{"compound": "(100)-oriented AgCuS surface", "space_group": "Cmcm", "system": "7.8 Å thick film", "method": "vdW-DF-C09", "ionization potential (IP) [eV]": 5.59}
{"compound": "BiCl3", "system": "sheet", "method": "HSE06@PBE", "ionization potential (IP) [eV]": 8.37}
{"compound": "(111)-oriented cubic SrF2 surface", "space_group": "Fm-3m", "system": "16.9 Å thick film", "experiment": "surface energy 0.356 J/m² (single crystal, (111) face, cleavage)", "method": "DFT (PBE)", "γ_surf [J/m²]": 0.34}
{"compound": "GeBi2Te4", "space_group": "R-3m", "system": "sheet, 2-layer stack", "method": "rev-vdW-DF2", "ionization potential (IP) [eV]": 5.04}